Q: What does OFR2 give for Ti<sub>8</sub>Ta<sub>2</sub>Al<sub>4</sub>C<sub>5</sub>Cl (#8) (two solute atoms far from each other)?
A: The density of states within about 0.4 eV of the Fermi energy is 0.429 states/eV per atom.

Task: estimate the PBEsol result for MoRh<sub>2</sub> (#62).
Answer: density of states within about 0.4 eV of the Fermi energy 0.676 states/eV per atom, Voigt–Reuss–Hill shear modulus 154.0 GPa, VRH Young's modulus 394.5 GPa, Poisson's ratio from the Hill-averaged bulk and shear moduli 0.281, polycrystalline longitudinal sound velocity 6.505 km/s and transverse acoustic velocity v<sub>T</sub> in polycrystalline form 3.590 km/s

Q: What does HSE06 give for Zr<sub>2</sub>Pd<sub>2</sub>Cu<sub>2</sub>GaAl (#115)?
A: The density of states within about 0.4 eV of the Fermi energy is 0.305 states/eV per atom, the Voigt–Reuss–Hill shear modulus is 37.05 GPa, the VRH Young's modulus is 102.5 GPa, the elastic constant C<sub>11</sub> is 209.4 GPa, the elastic constant C<sub>12</sub> is 96.58 GPa and the elastic constant C<sub>13</sub> is 132.3 GPa.

Q: What does HSE06 give for Hf4CuZn3 (P4/mmm)?
A: The density of states within about 0.4 eV of the Fermi energy is 0.542 states/eV per atom.

Q: What does PBEsol give for neutral antisite vanadium on the Zr sublattice in HfZrV<sub>4</sub> (#216) (24-atom host supercell)?
A: The density of states within about 0.4 eV of the Fermi energy is 1.824 states/eV per atom.

Q: What does r2SCAN+SOC give for a Lu<sub>Sc</sub> center (site 1 of 3) in Sc<sub>3</sub>Zr (#12) (site fraction 1/24)?
A: The density of states within about 0.4 eV of the Fermi energy is 1.492 states/eV per atom.

Q: What does WC give for a neutral v<sub>Ta</sub> center (13-fold site) in Ta<sub>5</sub>Sb<sub>4</sub> (#87) (27-atom host supercell)?
A: The density of states within about 0.4 eV of the Fermi energy is 0.487 states/eV per atom.

Task: estimate the r2SCAN+SOC result for an As<sub>Si</sub> center in Sc<sub>3</sub>SiC (#221) (site fraction 1/7).
Answer: density of states within about 0.4 eV of the Fermi energy 0.454 states/eV per atom